amorphous Si₃N₄, surface groups: 4.3 NH₂/nm² + 4.3 NH/nm², reaction N-H* + Ru(EtCp)2 → N-Ru(EtCp)* + EtCpH (Ru(EtCp)2 = bis(ethylcyclopentadienyl)ruthenium) at a full inhibitor layer of butylamine (bound by BuNH2 → C4H11N*; 1.7 per nm²), 1.16 nm² cell, gas at 10 Pa; transition-state theory on rev-vdW-DF2//r2SCAN+rVV10 (remark: not checked against measurements; an unconfirmed saddle; its edge-sharing tetrahedra may be unusually reactive; one patch of a glass that a learned potential made; the slab has a lower form; with estimated vibrations); log10 of the net rate per site in s⁻¹, ignoring competing reactions (150 °C): -18.5; log10 of the net rate per site in s⁻¹, ignoring competing reactions (250 °C): -15.2; log10 of the net rate per site in s⁻¹, ignoring competing reactions (350 °C): -13.0
amorphous HfO2 with 6.7 OH per nm², reaction Hf(NMe2)4 → HfC8H24N4(H)* (in which the surface's O-H bond parts, with what it took from the surface in brackets; Hf(NMe2)4 = tetrakis(dimethylamido)hafnium) at a full inhibitor layer of ethanethiol (bound by EtSH + OH* → C2H5S* + H2O; 3.3 per nm²), less one molecule per cell,, 1.19 nm² cell, gas at 10 Pa; transition-state theory on rev-vdW-DF2//r2SCAN+rVV10 (remark: not checked against measurements; one patch of a glass that a learned potential made; the product can fall back, so it assumes a further step that takes 1 s; with estimated vibrations); log10 of the net rate per site in s⁻¹, ignoring competing reactions (150 °C): -2.0; log10 of the net rate per site in s⁻¹, ignoring competing reactions (250 °C): -5.6; log10 of the net rate per site in s⁻¹, ignoring competing reactions (350 °C): -8.1
amorphous SiO2 with 4.1 OH per nm², reaction O-H* + APTES → O-Si(OEt)2(C3H8N)* + EtOH (APTES = (3-aminopropyl)triethoxysilane), 1.45 nm² cell, gas at 10 Pa; transition-state theory on HSE06-D3(BJ)//r2SCAN+rVV10 (remark: r2SCAN+rVV10 missed its lab check on sticking probabilities; a lower path may exist; one patch of a glass that a learned potential made; the slab has a lower form; with estimated vibrations); log10 of the net rate per site in s⁻¹, ignoring competing reactions (150 °C): -2.0; log10 of the net rate per site in s⁻¹, ignoring competing reactions (250 °C): -0.1; log10 of the net rate per site in s⁻¹, ignoring competing reactions (350 °C): -0.8; log10 of the net rate per site in s⁻¹, ignoring competing reactions (450 °C): -1.3
clean Ru(0001) surface, reaction [C4H10O3P]H* + Ru(EtCp)2 → [C4H10O3P]Ru(EtCp)* + EtCpH (Ru(EtCp)2 = bis(ethylcyclopentadienyl)ruthenium) at a full inhibitor layer of butylphosphonic acid (bound by BuPO3H2 → PC4H10O3* + ½ H2; 5.7 per nm²), 1.57 nm² cell, gas at 10 Pa; transition-state theory on r2SCAN+rVV10 (remark: not checked against measurements; from a constrained structure, not a true saddle; the final products' energy is unknown; the reference layer relaxed to a lower form; with estimated vibrations); log10 of the net rate per site in s⁻¹, ignoring competing reactions (150 °C): -80.8; log10 of the net rate per site in s⁻¹, ignoring competing reactions (250 °C): -65.7; log10 of the net rate per site in s⁻¹, ignoring competing reactions (350 °C): -55.4
clean W(110) surface, reaction HfCp(NMe2)3 → Hf(C5H5)(NMe2)2* + NMe2* (HfCp(NMe2)3 = (cyclopentadienyl)tris(dimethylamido)hafnium) at a full inhibitor layer of hexanethiol (bound by HexSH → C6H13S* + ½ H2; 6.1 per nm²), 1.48 nm² cell, gas at 10 Pa; transition-state theory on r2SCAN+rVV10 (remark: not checked against measurements; a structure isn't fully relaxed; a surface atom is drawn up, over an unknown barrier; from a constrained structure, not a true saddle; the final products' energy is unknown; with estimated vibrations); log10 of the net rate per site in s⁻¹, ignoring competing reactions (150 °C): -132.1; log10 of the net rate per site in s⁻¹, ignoring competing reactions (250 °C): -108.2; log10 of the net rate per site in s⁻¹, ignoring competing reactions (350 °C): -92.0
a-Al₂O₃ (7.2 OH/nm²), reaction C6H6N* + H* → aniline at a full inhibitor layer of aniline (bound by aniline + OH* → C6H6N* + H2O; 4.5 per nm²), 1.11 nm² cell; transition-state theory on rev-vdW-DF2//r2SCAN+rVV10 (remark: r2SCAN+rVV10 missed its lab check on layers' densities and losses; one patch of a glass that a learned potential made; the loss may only thin the layer; the slab has a lower form); log10 of the net rate per site in s⁻¹, ignoring competing reactions (150 °C): 2.2; log10 of the net rate per site in s⁻¹, ignoring competing reactions (250 °C): 5.4; log10 of the net rate per site in s⁻¹, ignoring competing reactions (350 °C): 7.5; log10 of the net rate per site in s⁻¹, ignoring competing reactions (450 °C): 9.1